Q: What does r2SCAN+D3(BJ) give for bixbyite In2O3 (+1.5% biaxial strain in the (111) plane)?
A: The relative permittivity ε_r (electronic contribution, averaged over directions) is 4.375 and the directionally averaged long-wavelength refractive index is 2.092.
In the lab, unstrained In2O3 (Ia-3) shows an electronic permittivity of 3.95 and a refractive index of 2.1.

Task: estimate the DFT (PBEsol) result for Na2AgInSe2 in P-6m2.
Answer: elastic constant C33 29.70 GPa, elastic constant C44 13.00 GPa, ν_VRH 0.389, longitudinal sound velocity v_l (polycrystalline) 2.950 km/s, v_t (polycrystal) 1.257 km/s and Debye temperature from elastic wave velocities 149.3 K